Simulation summary

[HSE06 hybrid DFT] Mg2CdZnSe4 (space group #8), biaxial ε∥ = -1.6%, (001) plane: calculated band gap = 2.59 eV
[MS2] ZnGaN2 (space group #115) (remark: doubtful: it includes the strain energy of another functional's geometry): energy of mixing from ZnN and GaN in the F-43m structure = 26.32 meV/atom
[r2SCAN meta-GGA] Nb5Ga (space group P2/m): lowest optical phonon at the zone centre (negative if imaginary) = 100.1 cm⁻¹
[DFT-LDA] Ge3C (space group #186): calculated band gap = 0.00 eV
[optB88-vdW] SrAl2C2 (space group #164): calculated band gap = 0.42 eV
[HSE06 hybrid DFT] Cs2GeCl5I (space group #107): volume = 34.8 Å³ per atom
[optPBE-vdW] Sc2Ga (space group #139): density of states within about 0.2 eV of the Fermi level = 1.062 states/eV per atom, mean Fermi velocity = 2.341 10⁵ m/s
[r2SCAN meta-GGA] Zr2TiCu (space group #123): energy of formation = -0.07 eV per atom
[PET-OMat-S (machine-learned potential)] NbWTiO9 (space group #156): elastic constant C44 = 114.4 GPa, Poisson's ratio (Hill average) = 0.311, longitudinal speed of sound in a polycrystal = 7.363 km/s, transverse speed of sound in a polycrystal = 3.855 km/s, elastic Debye temperature = 520.7 K
[DD-r2SCANH] CaN2Cl2 (space group C2/m), +0.8% biaxial strain in the (001) plane: calculated smallest direct gap = 10.16 eV
[GGA-PBEsol] HfTa5C6 (space group #164): resistivity at 300 K = 20.2 μΩ cm
[GGA-PBEsol] Cs2SrMg2S4 (space group #12), biaxial ε∥ = +1.6%, (001) plane: volume = 29.4 Å³ per atom
[r2SCAN meta-GGA] Sc2ZrAlN (space group P4/mmm): resistivity from phonons at 300 K (in the basal plane) = 27.32 μΩ cm, resistivity from phonons at 300 K (along c) = 23.25 μΩ cm, electron-phonon coupling constant λ = 0.296, electrons' mean free path at 300 K = 6.473 nm
[B3LYP] Ga3AlP2Sb2 (space group #35), +3% uniaxial strain parallel to [001]: calculated band gap = 1.03 eV
[r2SCAN+D3(BJ)] Ti3V3C5N (space group #123): volume = 9.3 Å³ per atom
[r2SCAN-L] Mo6N (space group P-31m): energy of formation = 0.04 eV per atom
[HSE06 hybrid DFT] BaNa2Mg (space group #225): elastic constant C44 = 6.05 GPa, Poisson's ratio (Hill average) = 0.364
[GGA-PBEsol] Sn2O (space group #164): energy of formation = -0.57 eV per atom
[revTPSS] Cs2CaS2 (space group Ibam), on the lattice of Cs2CaSe2: calculated band gap = 2.56 eV
[revTPSS] CsClF6 (space group #166): energy of formation = -1.17 eV per atom
[PET-OMAD-S (machine-learned potential)] La3In2Ga (space group P-3m1), +1.5% uniaxial strain along [11-20], other dimensions held: lowest optical phonon at the zone centre (negative if imaginary) = 37.09 cm⁻¹
[GGA-PBEsol] TaAu3 (space group #187): volume = 17.2 Å³ per atom
[WC] SrPtCu (space group #187): energy of formation = -0.45 eV per atom
[PET-MAD-S 1.6+D3(BJ) (machine-learned potential)] AcGaF6 (space group #166), P = 16 GPa (remark: without LO-TO splitting): top optical phonon = 690 cm⁻¹